crystal & symmetry & system & method & calculated band-gap energy [eV] \\
\hline
ordered SnSe$_{0.625}$S$_{0.125}$Te$_{0.25}$ & No. 22 & on the lattice of Pb8Se5STe2 & DFT (PBEsol) & 0.00 \\
tetracyanoethylene & No. 14 & -0.8% biaxial strain in the (010) plane & DD-RSH-CAM & 4.44 \\